* the reaction SiClI3* → SiI3* + Cl* on Si-terminated CoSi2(111): harmonic transition-state theory on r²SCAN+rVV10//rev-vdW-DF2 (remark: the same calculation in rev-vdW-DF2 missed its lab check on barriers) log10 of the forward rate constant in s⁻¹ (200 °C) 2.4, log10 of the forward rate constant in s⁻¹ (300 °C) 4.3, log10 of the forward rate constant in s⁻¹ (400 °C) 5.7, log10 of the backward rate constant in s⁻¹ (300 °C, per site at unit coverages) -6.8, log10 of the reaction probability per collision from the gas (300 °C) -7.5
* La-doped polar orthorhombic HfO2 (Pca2₁) with La on 6.25% of cation sites and charge-compensating vacancies on 1.56% of O sites, (001) film, equibiaxial strain +3%, one SQS realization, cell contents Hf30La2O63: HSE06 on r²SCAN+rVV10 geometries (remark: not checked against measurements) computed band gap (counting any defect levels) 5.02 eV
* AlN(10-10), with one F on each top Al and one H on each top N, after replacing 4.3 N per nm² by 3 F each, removal of one surface atom as AlF3(g), 0.93 nm² slab cell: rev-vdW-DF2//r²SCAN+rVV10 (remark: not checked against measurements; a rebuilt layer, which a real surface needn't reach; an upper bound) removal energy (at the easiest site found, with any ligands taken from the surface) 2.59 eV
* aluminum self-interstitial diffusion along a symmetrical Σ5 (310)/[001] tilt boundary in CsCl-structured IrAl: r²SCAN (remark: not checked against measurements) segregation energy from the same defect in bulk IrAl (negative if bound) -8.01 eV
* N on Si's site with added H near the interface of Al2O3 on Si(001), 3.5 Å into the Si from interface 1, the upper (001) face of Si against Al2O3: HSE06 (remark: one site in one model; a metastable level; this method missed its lab check) transition level above valence band of Si (-1/-2) 1.12 eV
* cubic rocksalt (B1) Al0.75Sc0.25N with 16.7% indium substitution on the cation sublattice, σ = 0, single SQS configuration, Al28Sc12In8N48: r²SCAN+rVV10 effective coordination number of N 5.6, mean bond length of N 2.119 Å
* atomic F adsorbed on Ru(0001) precovered with 9.8 O per nm², 1.02 nm² cell: rev-vdW-DF2 (remark: this method missed its lab check on clean surfaces) adsorption energy (negative if bound) -3.94 eV, change in adsorption energy from the clean surface (positive if weaker) 0.34 eV
* Ta (Im-3m), pulled along [100] under a steady isostatic pressure of 4 GPa, otherwise free to deform, stress and strain zeroed after pressurization: r²SCAN distance between the Ta-Ta neighbours that the load stretches most (at 0% tensile strain) 3.282 Å, distance between the Ta-Ta neighbours that the load stretches most (at 1% tensile strain) 3.315 Å, distance between the Ta-Ta neighbours that the load stretches most (at 2.5% tensile strain) 3.364 Å, distance between the Ta-Ta neighbours that the load stretches most (at 5% tensile strain) 3.446 Å, distance between the Ta-Ta neighbours that the load stretches most (at 7.5% tensile strain) 3.528 Å, distance between the Ta-Ta neighbours that the load stretches most (at 10% tensile strain) 3.610 Å
* clean m-ZrO2(-111), reaction Zr* + 4 Hacac(g) → Zr vacancy holding 4 H + Zr(acac)4(g) at a top Zr atom (originally bonded to 6 O), 1.33 nm² slab cell: ωB97M-V//r²SCAN+rVV10 (remark: r2SCAN+rVV10 missed its lab check on which materials etch) overall reaction energy per atom removed -2.54 eV
* Co-atom interstitial in amorphous SiCN:H film material with hydrogen concentration of 39 at.%, most stable site in each amorphous cell, cell-averaged: HSE06 on r²SCAN geometries (remark: not checked against measurements; the glass is a bond-switching model) transition level above valence band (+1/0) 2.40 eV
* loss of one I atom from adsorbed MoO2I2 to the Mo(110) surface, leaving MoO2I* and I*, at an oxygen precoverage of 10.7 atoms per nm², slab cell with a surface area of 1.12 nm²: harmonic transition-state theory on optB88-vdW//rev-vdW-DF2 (remark: the same calculation in rev-vdW-DF2 missed its lab check on clean surfaces' barriers; the layer rearranges into a higher form than its reference, and a lower one may exist; the layer has a lower arrangement that the search missed; the barrier may be far too high, as the path may not begin at the reactant's lowest pose; no saddle was found on the path) log10 of the backward rate constant in s⁻¹ (300 °C, per site at unit coverages) 4.2
* rutile TiO2 with 2 Ti replaced by In and 1 by W in a supercell of 8 formula units, energetically preferred among the configurations studied, free of stress, space group No. 44 (Imm2), a ≤ b (ideal rutile host axes): PBEsol on r²SCAN+rVV10 geometries (remark: this method missed its lab check) optical permittivity along a 5.84, optical permittivity along b 5.84, optical permittivity along c 6.56
* argutite (GeO2), Mn_Ge, minimum-energy configuration at every charge state: HSE06 (remark: the supercell may bias an open shell's anisotropy; not checked against measurements) change in formation energy at a hydrostatic volume change of -1.5% (charge 0) -8 meV, change in formation energy at a hydrostatic volume change of +1.5% (charge 0) 8 meV, change in formation energy at -2% biaxial strain in the (001) plane (charge 0) -23 meV, change in formation energy at +2% biaxial strain in the (001) plane (charge 0) 35 meV, change in formation energy at -1% strain under uniaxial stress along [100] (charge 0) -4 meV, change in formation energy at +1% strain under uniaxial stress along [100] (charge 0) 4 meV
* MoF5* + F* on a-HfO2 (from MoF6, 6.7 OH/nm², one O moved from the surface to Mo on relaxation), H2 adsorbed, 1.19 nm² surface unit cell, gas-phase pressure of 10 Pa: transition-state theory on optB88-vdW//r²SCAN+rVV10 (remark: not checked against measurements; one patch of a glass that a learned potential made; the precursor's own reaction is doubtful) log10 of the equilibrium fractional coverage by the intact molecule, ignoring reactions (250 °C) -7.8
* gas-phase dissociation Rh(acac)2 → Rh(acac) + acac, acac: acetylacetonato: B2GP-PLYP-D3(BJ)//ωB97X-D3(BJ) (remark: not checked against measurements; a ground state's spin is unsure) bond dissociation energy at 0 K 4.19 eV
* initially bare Cu(110), after adsorbing 2.8 I per nm², removal of one surface atom as Cu(g), 0.72 nm² cell: r²SCAN+rVV10 (remark: not checked against measurements; an upper bound) removal energy (at the easiest site found, with any ligands taken from the surface) 4.42 eV
* loss of CO⁺ from gaseous AgCl(CO)⁺ to leave neutral AgCl: ωB97M-V//ωB97X-D3(BJ) (remark: not checked against measurements) dissociation energy at 0 K 5.42 eV
* tetragonal (P42/nmc) HfO2 with Nb on 3.12% of the cation sites and N on 1.56% of the anion sites, stress-free, one quasi-random Hf31NbO63N cell: LDA (remark: the same calculation in r2SCAN+rVV10 missed its lab check; functionals disagree widely) mean static permittivity (at fixed strain) 55.3, lowest principal static permittivity (at fixed strain) 18.6, middle principal static permittivity (at fixed strain) 71.7, highest principal static permittivity (at fixed strain) 75.6
* non-polar orthorhombic (Pbcn) HfO2 with Y on 12.5% of the cation sites and Nb on 12.5% of the cation sites, stress-free, one quasi-random Hf24Y4Nb4O64 cell: r²SCAN+rVV10 (remark: not checked against measurements) energy relative to the polar Pca21 phase 51.3 meV per formula unit
* InGaZnO4 (P2/m), Se on O's site, with its cations ordered, in its lowest form at each charge: HSE06 (remark: not checked against measurements) relaxation volume (charge +2, Fermi level at the valence band top) 24.3 Å³, relaxation volume (charge +2, Fermi level at the conduction band bottom) 31.7 Å³, slope of the formation energy with tensile biaxial strain in the (001) plane (charge +2, Fermi level at the valence band top) 27 meV/%, slope of the formation energy with tensile strain under uniaxial stress along [100] (charge +2, Fermi level at the valence band top) -6 meV/%
* amorphous In2O3, O atom (bonded to 4 In at 2.06 to 2.32 Å), defect-free, quenched sample 3: LAK on r²SCAN geometries (remark: such values missed their lab check; a learned potential made the glass) quadrupole coupling C_Q of ¹⁷O -1.36 MHz
* dissociative electron ionisation of an isolated SnFBr molecule giving neutral SnBr, F⁺ and 2 outgoing electrons: ωB97M-V//ωB97X-D3(BJ) (remark: not checked against measurements) thermochemical threshold energy at 0 K 22.45 eV
* amorphous Al2O3 surface with an OH density of 7.2 nm⁻², reaction [C5H7O2]* + Mo(cht)(CO)3 → [C5H7O2]Mo(cht)(CO)2* + CO (Mo(cht)(CO)3 = tricarbonyl(cycloheptatriene)molybdenum) at a full inhibitor layer of acetylacetone (enol) (bound by Hacac + OH* → C5H7O2* + H2O; 3.6 per nm²), in-plane cell area 1.11 nm²: optB88-vdW//r²SCAN+rVV10 (remark: not checked against measurements; one patch of a glass that a learned potential made; the separated products may be too high; the slab has a lower form) reaction energy (from the separated reactants to the separated products) 1.18 eV
* Ge-substituted rutile TiO2 (1 Ge_Ti per 16-f.u. cell), stress-free, space group Fmmm, the ideal rutile cell's axes a ≤ b, single domain at 0 K and fixed strain: PBEsol (remark: the same calculation in r2SCAN+rVV10 missed its lab check; a very soft mode makes the permittivity uncertain along one axis; functionals disagree over twofold along one direction; undoped rutile TiO2 comes out much too soft) lowest principal static permittivity 257, middle principal static permittivity 260, highest principal static permittivity 760
* reaction H3PO4 + Ge(OH)3(OSiH3) → P(O)(OH)2(OGe(OH)3) + SiH3(OH) in aqueous solution, 1 mol dm⁻³ in pure water, undissociated forms, no explicit solvent: r²SCAN-D4/SMD//B3LYP-D4 (remark: checked against only a few measurements) Gibbs energy of reaction at 25 °C 6.7 kJ/mol
* polar orthorhombic (space group No. 29) Hf0.5Zr0.5O2 with Si on 3.12% of cation sites and uncompensated V_O on 1.56% of the O sublattice, σ = 0, Zr16Hf15SiO63 SQS (one configuration), monodomain, direction 1 = longest axis, direction 3 = +P defined from the fluorite structure: PBEsol (remark: not checked against measurements) piezoelectric constant e33 -1.16 C/m², piezoelectric constant e31 -1.41 C/m², piezoelectric constant e32 -1.51 C/m², piezoelectric constant e15 -0.20 C/m², piezoelectric constant e24 0.73 C/m²
* ZnCl* + H* → Zn* + HCl* on the Rh(111) surface: rev-vdW-DF2 (remark: this method missed its lab check; no saddle, and the path may rise further) energy of the proposed path's top above the separately adsorbed reactants 1.31 eV
* adsorbed TiCl4 on the silicon-terminated (210) surface of TiSi (indexed with b < c < a): optB88-vdW//rev-vdW-DF2 (remark: the same calculation in rev-vdW-DF2 missed its lab check on binding energies) harmonic free energy of adsorption at 10 Pa (200 °C) -1.08 eV, harmonic free energy of adsorption at 10 Pa (300 °C) -0.81 eV, harmonic free energy of adsorption at 10 Pa (400 °C) -0.54 eV
* Si(111), with one F on each top Si atom, etch step (*Si)3SiF + H2O(g) → (*Si)3Si(OH) + HF(g) (H2O replacing F), 1.15 nm² cell: r²SCAN+rVV10 length of the new Si-O bond in the product 1.64 Å
* W-site Co in free-standing 2H-WS2 single layer: r²SCAN+rVV10 + spin-orbit coupling (remark: such values missed their lab check) transition level above valence band (+1/0) 0.04 eV, transition level below conduction band (+1/0) 1.67 eV, transition level relative to the vacuum level (+1/0) -5.68 eV, transition level above valence band (0/-1) 1.06 eV, transition level below conduction band (0/-1) 0.65 eV, transition level relative to the vacuum level (0/-1) -4.66 eV
* antipolar o-ZrO2 (Pbca) with 6.25% Gd cation substitution compensated by 1.56% vacancies on the O sublattice, epitaxial constraint: polar phase (111), biaxial strain +2%, orientation of lowest energy for this phase, 1 SQS, Zr30Gd2O63: r²SCAN+rVV10 mean Bader charge of Gd 2.21 e, mean Bader charge of Zr 2.69 e, mean Bader charge of O -1.35 e
* gaseous Zn(GeH3), name: (germyl)zinc: ωB97M-V//ωB97X-D3(BJ) (remark: not checked against measurements) adiabatic electron affinity 1.50 eV